Calculated properties

NiSi in Pnma, C-N pair (C off-centre on a vacant Ni site and N off-centre on a vacant Ni site), MnP type structure, 96-site supercell / RPBE on rescaled r2SCAN geometries (remark: not checked against measurements; may include binding to the vacancies beside the guests; the two sharing one site, which wasn't tried, may be lower; the interaction reaches far, so further shells and periodic images may matter; only an order of magnitude, with no vibrational entropy) / equilibrium log₁₀[c_pair/(c_1 c_2)] in dilute solution at 100 °C (c_1 and c_2 for unpaired atoms, all concentrations per host atom): 15.9 / equilibrium log₁₀[c_pair/(c_1 c_2)] in dilute solution at 400 °C (c_1 and c_2 for unpaired atoms, all concentrations per host atom): 9.0
cubic Mo in No. 229, substitutional-interstitial Si-C pair (Si on the Mo site), 108-site supercell / PBEsol on rescaled r2SCAN geometries (remark: not checked against measurements; the interaction reaches far, so further shells and periodic images may matter; only an order of magnitude, with no vibrational entropy) / equilibrium log₁₀[c_pair/(c_1 c_2)] in dilute solution at 100 °C (c_1 and c_2 for unpaired atoms, all concentrations per host atom): 8.9 / equilibrium log₁₀[c_pair/(c_1 c_2)] in dilute solution at 400 °C (c_1 and c_2 for unpaired atoms, all concentrations per host atom): 5.1
Ru in P63/mmc, Cl-N pair (Cl off-centre on a vacant Ru site and interstitial N), 96-site supercell / RPBE on rescaled r2SCAN geometries (remark: not checked against measurements; may include binding to the vacancy beside Cl; the interaction reaches far, so further shells and periodic images may matter; only an order of magnitude, with no vibrational entropy) / equilibrium log₁₀[c_pair/(c_1 c_2)] in dilute solution at 100 °C (c_1 and c_2 for unpaired atoms, all concentrations per host atom): 13.6 / equilibrium log₁₀[c_pair/(c_1 c_2)] in dilute solution at 400 °C (c_1 and c_2 for unpaired atoms, all concentrations per host atom): 7.8
cubic Cu in No. 225, substitutional Ta-S pair (both on Cu sites), 108-site supercell / PBEsol on rescaled r2SCAN geometries (remark: not checked against measurements; the interaction reaches far, so further shells and periodic images may matter; only an order of magnitude, with no vibrational entropy) / equilibrium log₁₀[c_pair/(c_1 c_2)] in dilute solution at 100 °C (c_1 and c_2 for unpaired atoms, all concentrations per host atom): 4.9 / equilibrium log₁₀[c_pair/(c_1 c_2)] in dilute solution at 400 °C (c_1 and c_2 for unpaired atoms, all concentrations per host atom): 3.3